Te_Br in rhombohedral CsTlBr2 (space group R-3m, #166) (1 out of 14) was studied in HSE06 hybrid DFT, where its theoretical max. energy gap near EF equals 2.481 eV, its theoretical HOMO-LUMO energy gap ΔEHL equals 0.680 eV, its net spin magnetic moment per cell equals 1 μB and its maximum atom-resolved spin moment equals 0.491 μB.